Cs3Ag2MnCl8 [P-3m1, trigonal] was studied in hybrid DFT (HSE06), where its sizes of the largest moments within atomic spheres (Mn) equals 4.17 μB.

Tl2Pu2Cl7 [Cmmm, orthorhombic] was studied in r²SCAN+rVV10, where its nearest neighbours (Pu–Cl) equals 2.83 Å and its nearest neighbours (Tl–Cl) equals 3.10 Å.